Relaxed structures from a DFT study of the aqueous equilibrium [As(C2O4)(OH)4]⁻ ⇌ [AsO2(C2O4)(OH)]²⁻ + H2O + H⁺; ligand, in any protonation state: oxalate

They can include metastable forms and fragments. Learned potentials proposed many of the starting structures.

A dissolved species (1 As, 2 C, 1 H and 7 O atoms, charge -2, singlet), relaxed in B3LYP-D4 in a continuum of water:
11
pbc="F F F"
As 1.442 0.18 0.84
O 0.461 -1.18 0.007
C -0.785 -1.169 -0.452
O -1.271 -2.188 -0.913
C -1.611 0.151 -0.432
O -2.76 0.061 0.039
O -1.063 1.169 -0.935
O 1.549 1.322 -0.495
O 2.916 -0.518 1.071
O 0.514 0.739 2.087
H 0.609 1.432 -0.817

A dissolved species (1 As, 2 C, 5 H and 9 O atoms, charge -2, singlet), relaxed in B3LYP-D4 in a continuum of water:
17
pbc="F F F"
As -0.83 -0.61 0.608
O 0.4 0.399 -0.754
C 1.546 0.937 -0.537
O 2.114 1.027 0.568
C 2.232 1.507 -1.793
O 1.96 2.699 -2.08
O 3.006 0.727 -2.4
O -1.91 -1.479 1.78
O 0.119 0.009 2.015
O 0.344 -2 0.408
O -1.867 0.907 0.521
O -1.708 -1.207 -0.884
H 0.951 0.413 1.662
H 0.188 -2.41 -0.458
H -2.63 -1.892 1.279
H -2.327 -0.519 -1.178
H -1.588 1.492 1.243

A dissolved species (1 As, 2 C, 1 H and 7 O atoms, charge -2, singlet), relaxed in B3LYP-D4 in a continuum of water:
11
pbc="F F F"
As -0.42 -0.475 -1.601
O -0.258 0.191 0.142
C 0.67 -0.274 0.968
O 1.461 -1.161 0.693
C 0.647 0.439 2.335
O 1.387 1.445 2.432
O -0.092 -0.076 3.205
O -1.824 0.519 -2.016
O -0.954 -2.031 -1.504
O 0.927 -0.007 -2.431
H -1.545 1.429 -2.221

A dissolved species (1 As, 2 C, 5 H and 9 O atoms, charge -2, singlet), relaxed in B3LYP-D4 in a continuum of water:
17
pbc="F F F"
As 0.344 -1.002 -0.185
O -0.593 0.624 -1.071
C -1.198 1.673 -0.627
O -1.908 2.38 -1.356
C -1 2.132 0.845
O 0.195 2.233 1.244
O -2.03 2.419 1.491
O -0.8 -0.798 1.229
O 1.167 -2.48 0.492
O 1.227 -1.086 -1.794
O -0.976 -2.006 -0.924
O 1.615 0.106 0.497
H 1.19 0.969 0.752
H -0.306 -0.417 1.972
H 1.895 -2.183 1.059
H 1.962 -0.454 -1.754
H -0.784 -2.11 -1.869

A dissolved species with 12 outer waters (1 As, 2 C, 25 H and 19 O atoms, charge -2, singlet), relaxed in B3LYP-D4 in a continuum of water:
47
pbc="F F F"
As -0.565 -0.221 -1.749
O -0.454 0.656 -0.113
C 0.249 0.184 0.9
O 0.809 -0.899 0.911
C 0.299 1.161 2.092
O 1.348 1.825 2.218
O -0.713 1.174 2.836
O -1.747 0.837 -2.447
O -1.239 -1.721 -1.517
O 0.919 -0.105 -2.478
H -1.386 1.784 -2.461
O -3.673 -2.233 -2.714
H -2.796 -2.042 -2.306
H -3.678 -3.194 -2.838
O 0.621 -3.674 -0.904
H 0.46 -4.413 -1.508
H -0.063 -3.001 -1.138
O 2.732 -2.017 -1.776
H 2.119 -2.696 -1.415
H 2.111 -1.304 -2.063
O 4.236 -0.632 0.082
H 3.704 -1.158 -0.565
H 3.923 -0.938 0.961
O -2.541 -2.286 0.806
H -2.069 -2.058 -0.033
H -3.358 -2.719 0.518
O -3.132 0.125 2.018
H -2.929 -0.742 1.593
H -2.26 0.466 2.324
O 1.886 2.426 -2.165
H 2.36 2.344 -1.3
H 1.591 1.501 -2.346
O -0.697 3.252 -2.328
H 0.273 3.051 -2.231
H -0.77 3.779 -3.138
O -3.947 1.865 0.064
H -4.734 2.297 0.425
H -3.662 1.235 0.773
O -0.599 2.763 5.09
H -0.608 2.207 4.274
H 0.282 3.166 5.095
O 3.234 1.966 0.194
H 3.599 1.052 0.115
H 2.573 1.907 0.921
O 3.034 -1.379 2.523
H 3.094 -2.326 2.72
H 2.165 -1.267 2.081

A dissolved species with 12 outer waters (1 As, 2 C, 29 H and 21 O atoms, charge -2, singlet), relaxed in B3LYP-D4 in a continuum of water:
53
pbc="F F F"
As 0.705 -1.05 -0.098
O 0.064 0.638 -1.125
C -0.523 1.722 -0.793
O -1.121 2.43 -1.628
C -0.443 2.243 0.663
O 0.72 2.323 1.149
O -1.506 2.593 1.218
O -0.563 -0.668 1.146
O 1.307 -2.545 0.743
O 1.794 -1.238 -1.565
O -0.616 -1.897 -1.025
O 1.971 -0.073 0.761
H 1.631 0.841 0.906
H -0.189 -0.493 2.046
H 1.003 -3.35 0.27
H 2.74 -1.196 -1.284
H -0.657 -1.626 -1.978
O 0.964 2.368 3.837
H 0.849 2.457 2.855
H 0.333 2.995 4.221
O -1.058 -1.344 -3.658
H -0.928 -0.384 -3.868
H -0.427 -1.807 -4.229
O 3.955 -2.662 1.344
H 2.981 -2.659 1.156
H 4.214 -3.596 1.32
O -0.55 1.319 -4.161
H -0.821 1.746 -3.317
H 0.412 1.141 -4.03
O -0.018 -0.236 3.783
H 0.309 0.689 3.883
H -0.986 -0.186 3.958
O -3.248 -0.745 1.4
H -3.563 0.096 0.996
H -2.279 -0.763 1.202
O 0.01 -4.536 -0.831
H -0.335 -3.637 -1.056
H 0.54 -4.799 -1.598
O -2.805 -0.197 4.05
H -3.12 0.703 4.224
H -3.041 -0.371 3.101
O -3.919 1.742 0.313
H -3.051 2.124 0.602
H -4.585 2.207 0.841
O 4.501 -1.239 -0.931
H 4.428 -1.792 -0.114
H 4.962 -1.799 -1.574
O 2.06 0.612 -3.573
H 2.517 0.115 -4.267
H 1.912 -0.044 -2.845
O -2.286 4.88 -1.087
H -1.871 3.997 -1.228
H -2.373 4.949 -0.125
